First-principles data

zincblende Si₀.₅Ge₀.₅, cadmium atom occupying a silicon lattice site, an ordered alloy, charge -1, spin 1/2, about Cs symmetry, nucleus: Si with 4 Ge at 2.38 to 2.41 Å, 6.24 Å from the atom with the most spin by PBEsol on HSE06 geometries (remark: sensitive to the k-mesh; the isotropic part lacks core polarization) => isotropic ²⁹Si hyperfine coupling a -6.21 MHz, axial ²⁹Si hyperfine coupling b (A∥ = a + 2b) -2.79 MHz
4H-carborundum, gallium atom occupying a silicon lattice site neighboring a magnesium atom occupying a silicon lattice site, 4H polytype, charge -1, spin 1, on the hexagonal site of Si and the quasi-cubic site of Si, about C1 symmetry, nucleus: Si with 4 C at 1.85 to 1.89 Å, 5.02 Å from the atom with the most spin by r2SCAN on HSE06 geometries (remark: the ground state is unsure; the isotropic part lacks core polarization) => isotropic ²⁹Si hyperfine coupling a 12.8 MHz, axial ²⁹Si hyperfine coupling b (A∥ = a + 2b) 0.26 MHz
diamond cubic elemental silicon (Fd-3m), substitutional gold atom neighboring a manganese interstitial, charge +1, spin 3/2, about C3v symmetry, nucleus: Si with 3 Si at 2.35 to 2.37 Å, 1 Au at 2.50 Å and 1 Mn at 2.72 Å, 2.72 Å from the atom with the most spin, mean of 3 alike by HSE06 (remark: may be spin-contaminated; sensitive to the k-mesh; the isotropic part lacks core polarization) => isotropic ²⁹Si hyperfine coupling a 26.1 MHz, axial ²⁹Si hyperfine coupling b (A∥ = a + 2b) 8.52 MHz
alpha-quartz SiO2 (P3221), N on O's site next to S on O's site, charge 0, spin 1/2, about C1 symmetry, nucleus: Si with 3 O at 1.61 to 1.62 Å and 1 N at 1.69 Å, 1.69 Å from the atom with the most spin by PBEsol on HSE06 geometries (remark: the isotropic part lacks core polarization) => isotropic ²⁹Si hyperfine coupling a 28.1 MHz, axial ²⁹Si hyperfine coupling b (A∥ = a + 2b) -0.89 MHz